formula	case	functional	remark	Cl-In ICOHP (avg.), added Cl attached to 1 In [eV]	avg. Cl-In bond order from ICOBI, added Cl on 1 In
HCl-treated bixbyite In$_2$O$_3$(111) (bare before treatment, 6.8 HCl/nm² adsorbed)	1.78 nm² slab cell	r²SCAN+rVV10	a rebuilt layer, which a real surface needn't reach; from a provisional projection	-5.43	0.78